## Pd (Fm-3m)
rSCAN results
density of states within about 0.2 eV of the Fermi level: 2.112 states/eV per atom
mean Fermi velocity: 2.832 10⁵ m/s

## rutile-type iridium oxide(100) surface, 6.7 Å slab
PBEsol results
density of states within about 0.2 eV of the Fermi level: 0.788 states/eV per atom

## Nb3Ta (Fm-3m)
PBE results
density of states within about 0.2 eV of the Fermi level: 1.446 states/eV per atom
mean Fermi velocity: 5.260 10⁵ m/s

## CdBr2 (cadmium bromide), 2D sheet
WC results
computed band gap: 3.24 eV